Q: What does rev-vdW-DF2 give for the band of the antisymmetric Si-Cl stretch of Cl bonded to Si (the lower in wavenumber of 2 such; one mode per cell) at the reacting site after the step O-H* + SiCl4 → O-SiCl3* + HCl on OH-terminated amorphous SiO$_2$ (4.1 OH nm⁻²) (lateral cell size 1.5 nm²) (remark: such values missed their lab check in r2SCAN+rVV10; one small patch, and a learned potential made the glass; the product may have lower forms)?
A: The harmonic wavenumber is 574 cm-1.

Task: estimate the rev-vdW-DF2 result for the band of the scissor of CH2 bonded to C and three Ru (one mode per cell) at the reacting site after the step ZnEt2 → ZnEt* + Et* on Ru(0001) (clean) (lateral cell size 1.0 nm²) (remark: such values missed their lab check in r2SCAN+rVV10; the product may have lower forms).
Answer: harmonic wavenumber 1147 cm-1

Task: estimate the RPBE at r²SCAN's lattice result for a defect pair of magnesium at the hafnium position and sulfur at the oxygen position in monoclinic HfO$_2$ [P2$_1$/c] (charge +2, at a 3-fold site of O, C1 symmetry, local vibrational mode: the highest of 2, mainly a stretch of O-S) (remark: its lab check passed, but had no case like this).
Answer: harmonic wavenumber 905 cm-1

Q: What does PBEsol give for the band of the Ge-C stretch of CH3 bonded to Ge (one mode per cell) at the reacting site after the step SiH3CH3(g) → SiH3* + CH3* (at the two atoms of one dimer (bare Ge and bare Ge)) on (2×1) Si(001) with H termination everywhere else (lateral cell size 2.4 nm²) (remark: the product may have lower forms)?
A: The harmonic wavenumber is 562 cm-1.

Task: estimate the r2SCAN result for a defect pair of a substitutional nitrogen atom and an oxygen interstitial in diamond-cubic Ge [Fd-3m] (at the measured lattice, charge -1, C1 symmetry, local vibrational mode: the 3rd highest of 4).
Answer: harmonic wavenumber 581 cm-1, harmonic wavenumber (64-site cell, one k-point) 582 cm-1 and harmonic wavenumber (¹⁵N in place of ¹⁴N at the defect's N) 564 cm-1

Task: estimate the RPBE at r²SCAN's lattice result for a phosphorus interstitial in zinc-blende InP (charge -1, C2 symmetry, local vibrational mode: the 3rd highest of 4 found about its light atoms, in a phonon gap) (remark: its lab check passed, but had no case like this; may depend on the cell's size and k-points).
Answer: harmonic wavenumber 261 cm-1

Task: estimate the PBEsol result for the band of the O-H stretch of weakly hydrogen-bonded OH bonded to Ga and W (one mode per cell) at the reacting site after the step O-WF5* + H2O → O-WF4(OH)* + HF (earlier: WF6 binds at O-H and loses F as HF) on OH-terminated amorphous InGaZnO$_4$ (6.9 OH nm⁻²) (lateral cell size 1.2 nm²) (remark: such values missed their lab check in r2SCAN+rVV10; one small patch, and a learned potential made the glass; the product may have lower forms).
Answer: harmonic wavenumber 3530 cm-1

Task: estimate the r2SCAN result for a defect pair of phosphorus at the nitrogen position and sulfur at the nitrogen position in wurtzite GaN [P6$_3$mc] (charge +1, C1 symmetry, local vibrational mode: the highest of 3, in a phonon gap) (remark: its lab check passed, but had no case like this).
Answer: harmonic wavenumber 498 cm-1

Q: What does HSE06 give for a defect pair of nitrogen at the sulfur position and tantalum at the tungsten position in tungstenite (WS$_2$) [P6$_3$/mmc] (2H polytype, at the measured lattice, charge 0, Cs symmetry, local vibrational mode: the 2nd highest of 4, mainly a stretch of Ta-N)?
A: The harmonic wavenumber is 617 cm-1.

Task: estimate the rev-vdW-DF2 result for the band of the Al-O stretch of OH bonded to Al (one mode per cell) at the reacting site before the step O-H* + SiMe3(NMe2) → O-SiMe3* + HNMe2 on OH-terminated amorphous Al$_2$O$_3$ (7.2 OH nm⁻²) (lateral cell size 1.1 nm²) (remark: such values missed their lab check in r2SCAN+rVV10; one small patch, and a learned potential made the glass).
Answer: harmonic wavenumber 795 cm-1

Q: What does PBEsol at r²SCAN's lattice give for a hydrogen interstitial in cubic Sc$_2$O$_3$ [Ia-3] (charge -1, C3 symmetry, local vibrational mode: the highest of 2, 2-fold degenerate)?
A: The harmonic wavenumber (80-site cell, one k-point) is 1211 cm-1.

Q: What does RPBE at r²SCAN's lattice give for a defect pair of magnesium at the gallium position and nitrogen at the arsenic position in zinc-blende GaAs (charge -1, C3v symmetry, local vibrational mode: the highest of 3, 2-fold degenerate)?
A: The harmonic wavenumber (64-site cell, one k-point) is 476 cm-1.